the gas-phase oxidative addition RhH(PF3)3 + H2 → RhH3(PF3)3
functional: ωB97X-D3(BJ)
entropy change at 298 K and 1 bar from the separated reactants to the singlet activated complex of step 2 of 2: -125.7 J/(mol K)
ΔZPE‡ relative to separated reactants (singlet path, step 2 of 2): 12.1 kJ/mol

gas-phase ligand-exchange reaction VOCl3 + Al(C2H5)3 → VO(C2H5)Cl2 + Al(C2H5)2Cl
functional: ωB97X-D3(BJ)
entropy change at 298 K and 1 bar from the separated reactants to the singlet activated complex of step 1 of 2: -193.6 J/(mol K)
ΔZPE‡ relative to separated reactants (singlet path, step 1 of 2): 5.6 kJ/mol

gas-phase ligand-exchange reaction PtF6 + SiH2I2 → PtF5I + SiH2FI
functional: ωB97X-D3(BJ)
triplet-path TS entropy, step 2 of 2, at 298 K and 1 bar with respect to infinitely separated reactants: -138.7 J/(mol K)
ZPE(TS) − ZPE(reactants), triplet path, step 2 of 2, reactants at infinite separation: -0.7 kJ/mol